When HgBF4 [C2/m] is calculated with r2SCAN+rVV10 shifted to the HSE06 gap, the n_b(589 nm) is 1.59, the refractive index for 589 nm light polarised at an angle of 4° to the a-axis is 1.59 and the principal refractive index at 589 nm (axis nearly normal to the ab plane) is 1.86.
We ran r2SCAN+rVV10 shifted to the HSE06 gap on C12H4F4I2N2 [P-1] and found that its refractive index for 589 nm light polarised at an angle of 36° to the a-axis is 1.57, its refractive index n at 47° from [010] (λ = 589 nm) is 1.88 and its principal refractive index at 589 nm (axis inclined 43° to c) is 2.19.